With PBEsol, we obtain for AgHg2InTe4 (I-42m) a calculated density of 6.98 g cm⁻³, an energy relative to competing phases of 0 meV atom⁻¹ and a N(EF) of 0.00 per eV per atom.
Calculations on Ge7MoTe16 (C2) with r2SCANh yield a total magnetic moment per atom of 0.00 μB per atom.